First-principles data

Task: estimate the PBEsol result for random substitution of tungsten by copper in W [#229] (concentration of 12.0 per 100 host sites).
Answer: closest Cu···Cu contact 2.57 Å, d<sub>min</sub>(Cu–W) 2.61 Å and closest W···W contact 2.63 Å